According to r²SCAN+rVV10, the reaction Hf-O + H2 → Hf-H + H-O of one molecule with one Hf-O bond in non-crystalline La$_2$Hf$_2$O$_7$ (at one 2.15 Å bond picked for a low transition state and for a low product, with the attacked Hf bonded to 6 O, and the leaving O to 2 Hf and 2 La at angles of 90°, 123° and 126° to the bond, in the product) (remark: a learned potential made the glass; other bonds change too) has a Bader charge of the attacked Hf of 2.53 e, a Bader charge of the leaving O of -1.40 e, a Bader charge of the molecule's attacking H of -0.62 e and a Bader charge of the transferred H of 0.64 e.